First-principles data

DFT-HSE06 predicts that the Ca-W pair (Ca_Hf–W_Hf) in monoclinic HfO2 in No. 14 (charge +1, spin 1/2, about C1 symmetry, nucleus: O with 3 Hf at 2.04 to 2.16 Å, 2.61 Å from the atom with the most spin) (remark: this charge is never the stable one) has a p-projected spin magnetization within the atom's PAW sphere of 0.081 electrons.

DFT-HSE06 predicts that a Ti substitutional on Hf in hafnon (HfSiO4) (charge +1, spin 1/2, about C1 symmetry, nucleus: O with 1 Si at 1.65 Å, 1 Ti at 2.08 Å and 1 Hf at 2.32 Å, 2.63 Å from the atom with the most spin) has a p-projected spin magnetization within the atom's PAW sphere of 0.021 electrons.

DFT-HSE06 gives the C-Li pair (C_N–Li_Al) in AlN (charge 0, spin 1/2, about Cs symmetry, nucleus: N with 1 C at 1.55 Å and 3 Al at 1.87 to 2.04 Å, 1.55 Å from the atom with the most spin) (remark: this charge is never the stable one) a p-projected spin magnetization within the atom's PAW sphere of 0.053 electrons.